First-principles data

amorphous InGaZnO4 (a-InGaZnO4), O atom (bonded to 2 In and 2 Zn; 3.33 Å from the defect) at an O vacancy (charge 0; the missing O was bonded to 1 In, 1 Ga and 1 Zn; nearest metals In at 1.6 Å, Ga at 1.7 Å, Zn at 2.2 Å, Zn at 3.0 Å and Ga at 3.6 Å)
functional: r2SCAN
remark: not checked against measurements; a learned potential made the glass; with the core hole its sign may differ
initial-state O 1s core-level shift (CLS) from the mean O binding energy in the defect-free film: 0.49 eV
O 1s binding energy shift in the initial-state approximation, relative to the same atom without the defect: 0.05 eV

amorphous multicomponent oxide with In, Ga and Zn cations in a mole ratio of 1:3:2, O atom (neighbours Ga at 1.82 Å (which has 4 O), Zn at 1.94 Å (4 O), Zn at 1.98 Å (4 O); 2.89 Å from the defect) at an O vacancy (charge +2; the missing O was bonded to 3 Ga; nearest metals Ga at 2.3 Å, Ga at 2.6 Å, Ga at 2.8 Å, Ga at 2.8 Å and Zn at 2.9 Å)
functional: r2SCAN
remark: not checked against measurements; a learned potential made the glass; without the cell's charged background, about 0.2 eV higher per unit of positive charge; with the core hole its sign may differ
initial-state O 1s core-level shift (CLS) from the mean O binding energy in the defect-free film: 0.08 eV
O 1s binding energy shift in the initial-state approximation, relative to the same atom without the defect: 0.28 eV

amorphous multicomponent oxide with In, Ga and Zn cations in a mole ratio of 2:1:2, O atom (bonded to 2 In and 2 Zn; 2.90 Å from the defect) at an O vacancy holding one H (charge +1; as H on metal; the missing O was bonded to 3 In; nearest metals In at 2.1 Å, In at 2.1 Å, In at 2.6 Å, In at 3.3 Å and Zn at 3.5 Å)
functional: r2SCAN
remark: not checked against measurements; a learned potential made the glass; without the cell's charged background, about 0.2 eV higher per unit of positive charge; with the core hole its sign may differ
initial-state O 1s core-level shift (CLS) from the mean O binding energy in the defect-free film: 0.71 eV
O 1s binding energy shift in the initial-state approximation, relative to the same atom without the defect: 0.24 eV

amorphous indium zinc oxide with an atomic In:Zn ratio of 1:1, O atom (bonded to 3 In and 1 Zn; 3.15 Å from the defect) at an O vacancy holding one H (charge +1; as H on metal; the missing O was bonded to 1 In and 3 Zn; nearest metals Zn at 1.7 Å, In at 2.2 Å, Zn at 2.4 Å, Zn at 2.5 Å and In at 3.3 Å)
functional: r2SCAN
remark: not checked against measurements; a learned potential made the glass; without the cell's charged background, about 0.2 eV higher per unit of positive charge; with the core hole its sign may differ
initial-state O 1s core-level shift (CLS) from the mean O binding energy in the defect-free film: 0.35 eV
O 1s binding energy shift in the initial-state approximation, relative to the same atom without the defect: 0.00 eV

amorphous In-Ga-Zn oxide (In:Ga:Zn = 10:1:1), O atom (bonded to 3 In; 3.36 Å from the defect) at an O vacancy (charge +2; the missing O was bonded to 2 In and 1 Zn; nearest metals In at 2.1 Å, Zn at 2.2 Å, In at 2.6 Å, In at 3.3 Å and In at 3.4 Å)
functional: r2SCAN
remark: not checked against measurements; a learned potential made the glass; without the cell's charged background, about 0.2 eV higher per unit of positive charge; with the core hole its sign may differ
initial-state O 1s core-level shift (CLS) from the mean O binding energy in the defect-free film: -0.43 eV
O 1s binding energy shift in the initial-state approximation, relative to the same atom without the defect: 0.31 eV

amorphous indium zinc oxide with an atomic In:Zn ratio of 5:1, O atom (bonded to 3 In and 1 Zn; to 4 In without the defect; 3.56 Å from the defect) at interstitial H (charge -1; as a hydroxyl; nearest metals In at 2.7 Å, In at 2.8 Å, In at 2.8 Å, In at 2.8 Å and In at 2.9 Å)
functional: r2SCAN
remark: not checked against measurements; a learned potential made the glass; metals trap two of the electrons, and in HSE06 such forms are almost never as stable as charge +1; includes a lasting rearrangement of the glass; without the cell's charged background, about 0.2 eV higher per unit of positive charge; with the core hole its sign may differ
initial-state O 1s core-level shift (CLS) from the mean O binding energy in the defect-free film: -0.05 eV
O 1s binding energy shift in the initial-state approximation, relative to the same atom without the defect: -0.28 eV

amorphous gallium zinc oxide with an atomic Ga:Zn ratio of 1:1, O atom (bonded to 2 Ga and 2 Zn; 3.67 Å from the defect) at an O vacancy (charge 0; the missing O was bonded to 2 Ga and 2 Zn; nearest metals Zn at 1.7 Å, Ga at 1.8 Å, Ga at 1.8 Å, Zn at 2.6 Å and Zn at 3.1 Å)
functional: r2SCAN
remark: not checked against measurements; a learned potential made the glass; with the core hole its sign may differ
initial-state O 1s core-level shift (CLS) from the mean O binding energy in the defect-free film: 0.12 eV
O 1s binding energy shift in the initial-state approximation, relative to the same atom without the defect: 0.01 eV

amorphous indium gallium oxide with an atomic In:Ga ratio of 3:1, O atom (bonded to 2 In and 1 Ga; 3.41 Å from the defect) at interstitial H (charge -1; as H on metal; nearest metals Ga at 1.5 Å, Ga at 3.0 Å, In at 3.0 Å, Ga at 3.1 Å and Ga at 3.2 Å)
functional: r2SCAN
remark: not checked against measurements; a learned potential made the glass; usually not the lowest form at this charge; without the cell's charged background, about 0.2 eV higher per unit of positive charge; with the core hole its sign may differ
initial-state O 1s core-level shift (CLS) from the mean O binding energy in the defect-free film: -0.14 eV
O 1s binding energy shift in the initial-state approximation, relative to the same atom without the defect: -0.05 eV

amorphous indium gallium oxide with an atomic In:Ga ratio of 1:5, O atom (bonded to 1 In and 2 Ga; 3.51 Å from the defect) at an O vacancy (charge +2; the missing O was bonded to 3 Ga; nearest metals Ga at 1.7 Å, Ga at 2.1 Å, Ga at 2.2 Å, Ga at 2.4 Å and Ga at 3.2 Å)
functional: r2SCAN
remark: not checked against measurements; a learned potential made the glass; without the cell's charged background, about 0.2 eV higher per unit of positive charge; with the core hole its sign may differ
initial-state O 1s core-level shift (CLS) from the mean O binding energy in the defect-free film: 0.39 eV
O 1s binding energy shift in the initial-state approximation, relative to the same atom without the defect: -0.18 eV

amorphous multicomponent oxide with In, Ga and Zn cations in a mole ratio of 2:3:1, O atom (bonded to 3 Ga; 2.89 Å from the defect) at interstitial H (charge +1; as a hydroxyl; nearest metals Ga at 2.4 Å, Ga at 2.7 Å, In at 2.7 Å, Zn at 2.8 Å and Ga at 2.9 Å)
functional: r2SCAN
remark: not checked against measurements; a learned potential made the glass; without the cell's charged background, about 0.2 eV higher per unit of positive charge; with the core hole its sign may differ
initial-state O 1s core-level shift (CLS) from the mean O binding energy in the defect-free film: -0.79 eV
O 1s binding energy shift in the initial-state approximation, relative to the same atom without the defect: 0.05 eV

amorphous multicomponent oxide with In, Ga and Zn cations in a mole ratio of 1:3:6, O atom (bonded to 1 In, 1 Ga and 1 Zn; 3.08 Å from the defect) at an O vacancy holding one H (charge +1; as H on metal; the missing O was bonded to 1 In, 1 Ga and 2 Zn; nearest metals Ga at 1.9 Å, Zn at 2.0 Å, Zn at 2.4 Å, In at 2.8 Å and Zn at 3.6 Å)
functional: r2SCAN
remark: not checked against measurements; a learned potential made the glass; without the cell's charged background, about 0.2 eV higher per unit of positive charge; with the core hole its sign may differ
initial-state O 1s core-level shift (CLS) from the mean O binding energy in the defect-free film: 0.10 eV
O 1s binding energy shift in the initial-state approximation, relative to the same atom without the defect: 0.11 eV

amorphous In-Zn oxide (In:Zn = 1:5), O atom (bonded to 1 In and 3 Zn; 3.56 Å from the defect) at an O vacancy holding one H (charge +1; as H on metal; the missing O was bonded to 4 Zn; nearest metals Zn at 1.9 Å, Zn at 2.0 Å, Zn at 2.0 Å, Zn at 2.8 Å and Zn at 3.1 Å)
functional: r2SCAN
remark: not checked against measurements; a learned potential made the glass; without the cell's charged background, about 0.2 eV higher per unit of positive charge; with the core hole its sign may differ
initial-state O 1s core-level shift (CLS) from the mean O binding energy in the defect-free film: -0.08 eV
O 1s binding energy shift in the initial-state approximation, relative to the same atom without the defect: 0.03 eV

amorphous multicomponent oxide with In, Ga and Zn cations in a mole ratio of 2:2:1, O atom (bonded to 2 In and 1 Zn; 1.62 Å from the defect) at interstitial H (charge -1; as a hydroxyl; nearest metals Ga at 2.3 Å, In at 2.5 Å, In at 2.7 Å, In at 2.9 Å and Zn at 3.2 Å)
functional: r2SCAN
remark: not checked against measurements; a learned potential made the glass; metals trap two of the electrons, and in HSE06 such forms are almost never as stable as charge +1; without the cell's charged background, about 0.2 eV higher per unit of positive charge; with the core hole its sign may differ
initial-state O 1s core-level shift (CLS) from the mean O binding energy in the defect-free film: -0.51 eV
O 1s binding energy shift in the initial-state approximation, relative to the same atom without the defect: 0.20 eV

amorphous In2O3 (a-In2O3), O atom (bonded to 4 In; 3.45 Å from the defect) at interstitial H (charge -1; as a hydroxyl; nearest metals In at 2.6 Å, In at 2.7 Å, In at 2.7 Å, In at 2.8 Å and In at 2.9 Å)
functional: r2SCAN
remark: not checked against measurements; a learned potential made the glass; it may ionize in a larger cell; metals trap two of the electrons, and in HSE06 such forms are almost never as stable as charge +1; without the cell's charged background, about 0.2 eV higher per unit of positive charge; with the core hole its sign may differ
initial-state O 1s core-level shift (CLS) from the mean O binding energy in the defect-free film: 0.13 eV
O 1s binding energy shift in the initial-state approximation, relative to the same atom without the defect: -0.40 eV

amorphous multicomponent oxide with In, Ga and Zn cations in a mole ratio of 1:2:1, O atom (neighbours Ga at 1.84 Å (which has 5 O), Zn at 1.96 Å (4 O), In at 2.10 Å (5 O); 2.51 Å from the defect) at an O vacancy holding one H (charge -1; as H on metal; the missing O was bonded to 3 Ga; nearest metals In at 1.6 Å, Zn at 1.7 Å, In at 2.6 Å, Ga at 2.7 Å and Zn at 3.9 Å)
functional: r2SCAN
remark: not checked against measurements; a learned potential made the glass; metals trap two of the electrons, and in HSE06 such forms are almost never as stable as charge +1; without the cell's charged background, about 0.2 eV higher per unit of positive charge; with the core hole its sign may differ
initial-state O 1s core-level shift (CLS) from the mean O binding energy in the defect-free film: -0.13 eV
O 1s binding energy shift in the initial-state approximation, relative to the same atom without the defect: -0.84 eV

amorphous multicomponent oxide with In, Ga and Zn cations in a mole ratio of 4:1:1, O atom (bonded to 3 In; 3.76 Å from the defect) at an O vacancy holding one H (charge -1; as H on metal; the missing O was bonded to 3 In and 1 Zn; nearest metals Ga at 1.7 Å, In at 1.7 Å, In at 2.5 Å, In at 2.9 Å and Zn at 3.2 Å)
functional: r2SCAN
remark: not checked against measurements; a learned potential made the glass; metals trap two of the electrons, and in HSE06 such forms are almost never as stable as charge +1; without the cell's charged background, about 0.2 eV higher per unit of positive charge; with the core hole its sign may differ
initial-state O 1s core-level shift (CLS) from the mean O binding energy in the defect-free film: -0.42 eV
O 1s binding energy shift in the initial-state approximation, relative to the same atom without the defect: -0.06 eV